B2GP-PLYP-D3(BJ)//ωB97X-D3(BJ) run on gas-phase dissociative electron attachment e⁻ + HfCl(NMe2)2 → Hf(NMe2)2⁻ + Cl (remark: not checked against measurements) finished: 0 K thermochemical threshold energy = 5.27 eV
ωB97M-V/SMD//B3LYP-D4 with no outer waters run on aqueous-phase [NiF(OH)(H2O)4], octahedral, triplet finished: energy of the highest occupied molecular orbital = -9.322 eV, E_LUMO (possibly a diffuse state) = 0.605 eV, implicit solvation energy = -181.0 kJ mol⁻¹, total dipole μ_tot = 6.67 D
DFT-r2SCAN run on N-for-O substitution with H introduced near the bixbyite In2O3(001)/amorphous Al2O3 heterointerface, 0.1 Å into the bixbyite In2O3 from interface 1 (remark: one site in one model; the passivant doesn't stay bonded at the defect; includes a wider rearrangement of the stack; the same calculation in HSE06 missed its lab check) finished: ε(+4/0) above E_V of bixbyite In2O3 = 0.37 eV
rev-vdW-DF2 run on adsorbate layer of NO on NiSi2(111) with Si termination, 1.15 nm² cell (remark: the surface itself rearranges) finished: Φ(θ = 0.9 nm⁻²) = 5.10 eV, mean Bader charge per adsorbate at 0.9 per nm² = -2.13 e, Φ(θ = 10.4 nm⁻²) = 6.03 eV, mean Bader charge per adsorbate at 10.4 per nm² = -2.04 e, Φ(θ = 13.0 nm⁻²) = 5.67 eV, mean Bader charge per adsorbate at 13.0 per nm² = -1.74 e
DFT-r2SCAN run on bcc Mo(110) roughened by a two-layer-high mound of about one monolayer of its own atoms, 112 Å² surface cell (remark: not checked against measurements) finished: fraction of reflected electrons with conserved in-plane wavevector = 0.24, interband share of electron reflection = 0.48
r2SCAN+rVV10 run on a Si dangling bond (backed by three C) near the interface of SiO2 on the polar faces of 4H-SiC, 0.8 Å into the 4H-SiC from interface 1, the Si face, (0001), of 4H-SiC against SiO2, total charge 0, reaction: Si• + H2O → Si-OH + H (remark: one path at one site in one model; the released atom ends up bonded, not free; not checked against measurements) finished: energy change from the isolated neutral dangling bond and gaseous H2O to the initial state = -0.68 eV, energy at the top of the minimum-energy path relative to the unreacted neutral dangling bond and isolated H2O = 0.49 eV, energy of the final state with respect to the neutral dangling bond plus free H2O = -2.15 eV
RPBE-D3//r2SCAN+rVV10 run on AlCl3 adsorbed on 4H-SiC(000-1), with one H on each top C atom, coverage 1.02 per nm², intact (remark: not checked against measurements) finished: energy of adsorption from half an isolated Al2Cl6 molecule = 0.04 eV
DFT-r2SCAN run on amorphous oxide of In and Zn in the atomic ratio 5:1, In atom (with a share of the trapped electrons; neighbours O at 2.05, 2.24, 2.27 and 2.31 Å; nearest metal In at 3.12 Å; 1.84 Å from the defect) at an O vacancy (charge 0; the missing O was bonded to 3 In and 1 Zn; nearest metals In at 1.8 Å, Zn at 2.4 Å, In at 2.6 Å, In at 2.7 Å and In at 3.0 Å) (remark: a learned potential made the glass; it may ionize in a larger cell) finished: n_s(defect) − n_s(no defect) within the same atom's sphere = 0.14
rev-vdW-DF2 on r2SCAN+rVV10 geometries run on one Ru atom on a free-standing octahedral (1T) HfSe2 monolayer missing one Se atom from its upper face (remark: not checked against measurements; may not be converged; a trap on the path costs more to leave; assumes that the spin changes freely) finished: E_a for penetration of the sheet from above, from the landing site = 0.54 eV, crossing barrier from the lower face to the upper face, with the landed adatom as initial state = 1.18 eV
r2SCAN+rVV10 run on phosphosilicate glass with one P to eight Si (modelled as Si32P4O74), one H2 molecule, at one cell's bottleneck, in a ring of 6 Si and 6 O atoms, centred 2.15 Å from the nearest atom of the undisturbed glass, closest contact H to O 2.25 Å (remark: the glass is a bond-switching model) finished: length of the jump through the saddle point = 4.4 Å, maximum net host-atom displacement Δr_max for the jump = 1.0 Å, migration energy E_m for that individual jump from its shallower side, computed with coarser settings = 0.28 eV, activation energy for that single hop out of the deeper well (coarser computational settings) = 0.39 eV
RPBE on r2SCAN+rVV10 geometries run on one Pt atom on free-standing graphene with a single C vacancy under 6% biaxial tensile strain (remark: the same calculation in r2SCAN+rVV10 missed its lab check) finished: adsorption energy at the most stable site, relative to the isolated atom (positive = bound) = 7.81 eV, transition-state energy for penetration relative to the free atom = -6.68 eV, ΔE at the most stable site, relative to an adatom on the defect-free sheet = -6.29 eV, energy difference between the penetration transition state and an adatom on the pristine sheet, positive if the transition state is higher = -5.15 eV
r2SCAN+rVV10//rev-vdW-DF2 run on AlH2Cl(ads) on Al3Sc(111) with Al/Sc termination (remark: the same calculation in rev-vdW-DF2 missed its lab check on binding energies; some starts fell apart, so it may be short-lived) finished: Gibbs adsorption energy within the harmonic approximation at 200 °C and 10 Pa = -0.63 eV, Gibbs adsorption energy within the harmonic approximation at 300 °C and 10 Pa = -0.38 eV, Gibbs adsorption energy within the harmonic approximation at 400 °C and 10 Pa = -0.13 eV
r2SCAN on HSE06 geometries run on alpha-quartz SiO2 [P3221], Ge on Si's site next to a vacancy of O, charge +1, spin 1/2, about C1 symmetry, nucleus: Si with 4 O at 1.58 to 1.81 Å, part of the defect, 4.37 Å from the atom with the most spin (remark: this charge is never the stable one; the isotropic part lacks core polarization) finished: ²⁹Si isotropic hyperfine coupling constant = 0.11 MHz, anisotropic part b of the silicon-29 hyperfine interaction (where A∥ = a + 2b) = -0.26 MHz
rev-vdW-DF2 run on F loss from SiHF* to give SiH* and F* on the Si-terminated (111) facet of C54-type TiSi2 already carrying 17.6 Si adatoms per nm², 1.36 nm² cell (remark: this method missed its lab check on clean surfaces' barriers; the surface itself rearranges; the layer rearranges into a lower form than its reference; the layer has a lower arrangement that the search missed; the search may have missed a lower arrangement of the layer) finished: activation energy (E_a) relative to the adsorbed reactant state = 1.26 eV
DFT-r2SCAN run on Al1 N1 Ti2 [P63/mmc], point defect Ru_Ti finished: Bader charge on Ru = -1.39 e, Ru magnetic moment = 0.0 Bohr magnetons, Ω_rel = -3.2 Å³, minimum Ru-N distance = 2.22 Å, minimum Ru-Al distance = 2.64 Å
r2SCAN+rVV10//rev-vdW-DF2 run on adsorbate layer of SiH3 on Mo5Si3(110) with Si termination, 1.01 nm² cell (remark: not checked against measurements) finished: ΔE_f per adsorbate at 1.0 nm^-2 vs. SiH4(g) and H2(g), mean = -1.38 eV, ΔE_f per adsorbate at 2.0 nm^-2 vs. SiH4(g) and H2(g), mean = -1.34 eV, ΔE_f per adsorbate at 3.0 nm^-2 vs. SiH4(g) and H2(g), mean = -1.28 eV, ΔE_f per adsorbate at 5.0 nm^-2 vs. SiH4(g) and H2(g), mean = -1.01 eV, ΔE_f per adsorbate at 6.0 nm^-2 vs. SiH4(g) and H2(g), mean = -0.95 eV, ΔE_f per adsorbate at 7.0 nm^-2 vs. SiH4(g) and H2(g), mean = -0.81 eV
DFT-r2SCAN run on wurtzite ZnO [P63mc], Ga_Zn–Li_Zn, charge 0, atom: O with 1 Ga at 1.84 Å, 2 Zn at 1.98 Å and 1 Li at 2.06 Å, 1.8 Å from the defect finished: QTAIM atomic charge of O in the ground state = -1.30 e, shift in the QTAIM atomic charge of O from its value in the defect-free crystal = -0.03 e
DFT-r2SCAN run on amorphous In-Ga-Zn-O (In:Ga:Zn = 4:2:3), O atom (neighbours Ga at 2.05 Å (which has 5 O), In at 2.08 Å (5 O), In at 2.14 Å (4 O); 2.84 Å from the defect) at an O vacancy (charge +1; the missing O was bonded to 3 In; nearest metals In at 1.9 Å, In at 2.2 Å, In at 2.3 Å, Ga at 3.0 Å and Zn at 3.1 Å) (remark: not checked against measurements; a learned potential made the glass; it may ionize in a larger cell; this form is never the stable one in HSE06) finished: ¹⁷O isotropic hfcc = -46.8 MHz, principal ¹⁷O hyperfine coupling constant of smallest magnitude = -36.6 MHz, intermediate-magnitude principal component of the oxygen-17 hyperfine interaction = -36.8 MHz, principal value of A(¹⁷O) with the largest magnitude = -67.2 MHz
DFT-r2SCAN run on wurtzite GaN, Mn_Ga–H_i, charge +1, Cs symmetry finished: hydrogen–nitrogen bond distance in the defect center = 1.017 Å, H···N distance from the defect H atom to the nearest acceptor it points toward = 2.545 Å, total spin moment m_spin = 4 Bohr magnetons
DFT-r2SCAN run on amorphous oxide of In and Ga in the atomic ratio 1:5, Ga atom (bonded to 4 O; 3.81 Å from the defect) at an O vacancy holding two H (charge 0; as two H on metals; the missing O was bonded to 3 Ga; nearest metals Ga at 2.0 Å, Ga at 2.0 Å, Ga at 2.5 Å, Ga at 3.2 Å and Ga at 3.6 Å) (remark: not checked against measurements; a learned potential made the glass; with the core hole its sign may differ) finished: initial-state contribution to the Ga 1s binding energy shift from the average over Ga atoms in the defect-free film = -0.02 eV, initial-state chemical shift of the Ga 1s XPS binding energy from the same atom's defect-free value = 0.05 eV
rev-vdW-DF2 on r2SCAN+rVV10 geometries run on amorphous ZrO2, reaction Zr-O + H2 → Zr-H + H-O of one molecule with one Zr-O bond, at one 2.07 Å bond picked for a low transition state, with the attacked Zr bonded to 6 O, and the leaving O to 3 Zr at angles of 126° and 129° to the bond (remark: the same calculation in r2SCAN+rVV10 missed its lab check on reaction energies; a learned potential made the glass; other bonds change too; the search is unsure in glasses with a metal; the attacked bond doesn't fully break) finished: energy of reaction from the separated gas molecule and glass, negative when energetically favored = 0.60 eV
transition-state theory on rev-vdW-DF2//r2SCAN+rVV10 run on Si(111), with one H on each top Si atom, reaction Si-H* + SiCl4 → Si-SiCl3* + HCl (ligand exchange on a hydrogen-ended surface), 1.15 nm² cell (remark: not checked against measurements) finished: log10(r/s⁻¹) per free site from the gas at 1 Torr and 100 °C = -26.5, log10(r/s⁻¹) per free site from the gas at 1 Torr and 200 °C = -20.4, log10(r/s⁻¹) per free site from the gas at 1 Torr and 300 °C = -16.4, log10(r/s⁻¹) per free site from the gas at 1 Torr and 400 °C = -13.6, base-10 log of the elementary-step rate constant, in s⁻¹, from the adsorbed initial state at 100 °C = -19.0, base-10 log of the elementary-step rate constant, in s⁻¹, from the adsorbed initial state at 200 °C = -12.2
r2SCAN on PBEsol geometries run on HfSi [Pnma], randomly placed Hf atoms on Si sites, 6.2 per 100 lattice sites, or 12% of the Si sites finished: approximate percentage of the projected density of states at E_F on Hf atoms = 92 %, approximate percentage of the projected density of states at E_F on Si atoms = 8 %
DFT-r2SCAN run on amorphous In-Ga-Zn-O (In:Ga:Zn = 1:3:2), O atom (bonded to 2 Ga and 1 Zn; 3.01 Å from the defect) at an O vacancy holding one H (charge -1; as H on metal; the missing O was bonded to 1 In, 1 Ga and 1 Zn; nearest metals Zn at 1.8 Å, In at 2.3 Å, Ga at 2.8 Å, Zn at 3.2 Å and Ga at 3.5 Å) (remark: such values missed their lab check; a learned potential made the glass; metals trap two of the electrons, and in HSE06 such forms are almost never as stable as charge +1; includes a lasting rearrangement of the glass) finished: ¹⁷O QCC (C_Q) = 5.54 MHz, EFG asymmetry parameter η = 0.46
ωB97M-V//r2SCAN+rVV10 with a CCSD(T) cluster correction run on otherwise H-covered Si(001)-2×1, reaction GeH2(g) → GeH2* (addition to dangling bonds; the Ge atom bridges the two sites) at the two atoms of one dimer (bare Ge and bare Ge), 2.36 nm² cell (remark: not checked against measurements) finished: energy of the product relative to the separated reactants = -2.72 eV
HSE06 ΔSCF on r2SCAN+rVV10 geometries run on bare amorphous InGaZnO4, surface O atom (bonded to Ga, In and Zn; 2.5 Å below the adsorbate-free surface's top heavy atom) beside reacted ZnEt2 (split into C2H5Zn (on O) and C2H5 (on In)), coverage 0.86 per nm² (remark: its lab check passed, but had no case like this; one small patch, and a learned potential made the glass; other products may be lower) finished: O 1s core-electron binding energy (CEBE) from the adsorbate-free substrate's vacuum level on a scale anchored to one measured line = 536.06 eV, oxygen 1s core-electron binding energy shift (ΔCEBE) from the same level in the substrate = 0.01 eV
DFT (LDA) run on a 4-layer stack of MoS2 in AbA BaB AbA BaB stacking, sites lettered from the bottom, anions in capitals (remark: not checked against measurements) finished: valence band maximum with respect to the top-surface vacuum level = -5.478 eV, conduction band edge E_c relative to the vacuum level on the upper side = -4.620 eV
harmonic transition-state theory on r2SCAN+rVV10//rev-vdW-DF2 run on the reaction CH2C(O)CHNCH* → CH2C(O)CHNC* + H* on Cu(111) (remark: the same calculation in rev-vdW-DF2 missed its lab check on barriers) finished: log10 k_f(200 °C) in s⁻¹ = 5.6, log10 k_f(300 °C) in s⁻¹ = 6.9, log10 k_f(400 °C) in s⁻¹ = 7.8, 300 °C reverse rate constant per site at unit coverages, log10(k/s⁻¹) = 5.3
rev-vdW-DF2 with spin-orbit coupling run on 5-layer stack of WSe2 in AbA BcB AbA BcB CaC stacking, sites lettered from the bottom, anions in capitals (remark: not checked against measurements) finished: E_CBM(0.56 Γ→K) − E_vac (top side) = -4.196 eV, projected weight of the lowest-energy conduction band state on layer 1 from the bottom = 11 %, projected weight of the lowest-energy conduction band state on layer 2 from the bottom = 23 %, projected weight of the lowest-energy conduction band state on layer 3 from the bottom = 40 %, projected weight of the lowest-energy conduction band state on layer 4 from the bottom = 21 %, projected weight of the lowest-energy conduction band state on layer 5 from the bottom = 5 %
transition-state theory on r2SCAN-D4//PBE0-D3(BJ) run on gas-phase reaction GeH3(OtBu) → GeH2 + tBuOH (remark: not checked against measurements) finished: log10(k∞/s⁻¹) at 200 °C = -10.4, log10(k∞/s⁻¹) at 300 °C = -6.2, log10(k∞/s⁻¹) at 400 °C = -3.3
LAK on r2SCAN geometries run on amorphous In-Ga-Zn oxide (In:Ga:Zn = 1:3:6), In atom (bonded to 5 O at 2.07 to 2.22 Å), defect-free, quenched sample 3 (remark: such values missed their lab check, which had only other elements; a learned potential made the glass) finished: C_Q(¹¹⁵In) = 258 MHz
PBE0-D3(BJ)/SMD//B3LYP-D4 with no outer waters run on ligand exchange reaction [Zn(H2O)6]²⁺ + C2H4N4 → [Zn(C2H4N4)(H2O)5]²⁺ + H2O in water, ligand, in any protonation state: 3-amino-1,2,4-triazole (remark: the same calculation in ωB97M-V/SMD missed its lab check; the method's mean absolute error on like measurements is 8.8 log units) finished: log K for binding at 25 °C = 2.6